NaCl-type lanthanum monotelluride by r2SCAN+rVV10, from the Fermi surface => mean plasma frequency 5.08 eV
Ba2Ta15O32 (R-3) by r2SCAN, from the Fermi surface => mean plasma frequency 0.59 eV